Computed values

| crystal | space group | method | remark | result |
|---|---|---|---|---|
| Mg4Ti5 | No. 139 | MACE-MPA-0 (machine-learned potential) | without LO-TO splitting | top optical phonon 262 cm-1 |
| AlAuNb | No. 194 | AM05 | - | energy of formation -0.3 eV/atom |